Compound  System  Theory  Remark  Intensity-weighted average harmonic wavenumber [1/cm]  ω_harm (D in place of H) [1/cm]
α-cristobalite SiO2(101) with 4.9 single silanols per nm²  band of the antisymmetric deformation of CH3 bonded to Al (6 modes per cell) at the reacting site after the step O-SiMe3* + [AlMe2(OiPr)]2 → O-Al2Me3(OiPr)2* + SiMe4 (earlier: SiMe3(NMe2) binds at O-H and loses NMe2 as HNMe2), 1.6 nm² cell  r²SCAN+rVV10  such values missed their lab check in r2SCAN+rVV10; the product may have lower forms  1449  1046